Simulation summary

slab model of the antipolar orthorhombic Pbca Hf<sub>0.5</sub>Zr<sub>0.5</sub>O<sub>2</sub> (001) surface (free-standing, 6 cation layers), indexed on a 10.0 × 5.2 × 5.1 Å cell, Hf and Zr in alternate planes, bare, doped with 1 Si for Hf per 53 Å² cell, dopants in the outermost cation layer
functional: r2SCAN on r2SCAN+rVV10 geometries
remark: the same calculation in r2SCAN+rVV10 missed its lab check
energy of segregation from the middle of the slab (negative if exothermic): -2.523 eV per Si